Simulation summary

With r²SCAN, we obtain for 4H-SiC (space group P6₃mc) with 1.56% of the Si atoms replaced by V (7.6×10²⁰ cm⁻³) (dopants: neutral and periodic, site: quasi-cubic, neighbors: 4 C, lattice: undoped r2SCAN, site symmetry: m, SOC: off) (remark: not checked against measurements; another form is close in energy, and other methods may prefer it) a mean energy of the majority-spin V d level in the conduction band (above the valence band edge) of 2.83 eV, a bottom of the majority-spin V d level in the conduction band (above the valence band edge) of 2.46 eV, a top of the majority-spin V d level in the conduction band (above the valence band edge) of 3.58 eV, a filling of the majority-spin V d level in the conduction band of 0.0 % and a share on V of the majority-spin V d level in the conduction band of 51 %.